Calculated properties

| Crystal | Space group | Case | Theory | Result |
|---|---|---|---|---|
| CeGaO3 | Pnma | (001) surface, 8.1 Å film | DFT (PBEsol) | ⟨dNN⟩ 2.007 Å; vertical distance between the film's topmost and bottommost nuclei 7.272 Å; minimum nearest-neighbour distance 1.893 Å |
| Mg₂Nb₂O₇(010) slab | C2/m | 4.4 Å thin film | DFT (r2SCAN) | E_surf 0.83 J m-2 |
| Ca2TiRh4As3 | P-4m2 | neutral Rh-on-As antisite (5-fold site), 30-atom cell, from the pure elements | PET-OMAD-S (machine-learned potential) | formation energy E_f 2.47 eV |
| LuO₃V perovskite(100) slab | - | 8.3 Å thin film | hybrid DFT (HSE06) | calculated band gap 2.51 eV |